iron(II) iodide (FeI2), free-standing 2D crystal, in-plane strain: +2%, biaxial / PBE (remark: not the ground state) / E_vac − E_F: 4.98 eV
hafnium ditelluride (HfTe2), free-standing 2D crystal / RPBE+SOC / E_vac − E_F: 4.53 eV
SnNbSe2Te2, free-standing 2D crystal, in-plane strain: +1.2%, biaxial / PBE (remark: doubtful) / E_vac − E_F: 4.97 eV
NbCrSe4, free-standing 2D crystal, in-plane strain: +2.4%, biaxial / PW91 (remark: doubtful) / E_vac − E_F: 5.52 eV
TaNbS2Se2, sheet, +1.6% biaxial strain in its plane / PBE / E_vac − E_F: 4.95 eV
WSnS4, free-standing 2D crystal / PBE / E_vac − E_F: 5.88 eV
VWS2Te2, free-standing 2D crystal, cell parameters taken from WMoS2Te2 / r2SCAN (remark: doubtful) / E_vac − E_F: 4.58 eV
Ga4Bi2Se6Te3, free-standing 2D crystal / RPBE / E_vac − E_F: 5.35 eV
VW2S5Se, sheet / PBE (remark: doubtful) / E_vac − E_F: 5.54 eV
Y3Se4, free-standing 2D crystal / PBE (remark: doubtful) / E_vac − E_F: 5.11 eV
Cd2SeTe, free-standing 2D crystal / HSE03 (remark: doubtful: this k-mesh is coarse for a metal) / E_vac − E_F: 5.02 eV
FePS4, sheet, on the lattice of NiPS4 / LDA / E_vac − E_F: 5.52 eV
Sc2ZnS4, free-standing 2D crystal / PBE (remark: doubtful) / E_vac − E_F: 6.57 eV
NbSSe, free-standing 2D crystal / PBEsol (remark: doubtful) / E_vac − E_F: 5.85 eV
Ni2SeTe, free-standing 2D crystal / PBE (remark: doubtful) / E_vac − E_F: 4.91 eV
zirconium ditelluride (ZrTe2), free-standing 2D crystal, +1% uniaxial strain along the shortest lattice vector / PBEsol / E_vac − E_F: 4.93 eV
TiSSe, free-standing 2D crystal / PBEsol (remark: doubtful) / E_vac − E_F: 5.50 eV
vanadium diselenide (VSe2), free-standing 2D crystal / PBE (remark: doubtful) / E_vac − E_F: 5.00 eV
SnSeTe, free-standing 2D crystal / LDA (remark: doubtful) / E_vac − E_F: 5.46 eV
MnOBr, sheet / HSE06 (remark: doubtful: this k-mesh is coarse for a metal) / E_vac − E_F: 6.55 eV
HfSTe, sheet, +0.5% biaxial strain in its plane / LDA / E_vac − E_F: 4.96 eV
CuSn5O6, sheet / PBE / E_vac − E_F: 4.48 eV
AlPd5I2, free-standing 2D crystal / r2SCAN / E_vac − E_F: 4.59 eV
Bi2FeSe4, free-standing 2D crystal, in-plane strain: +1.5%, biaxial / WC / E_vac − E_F: 4.87 eV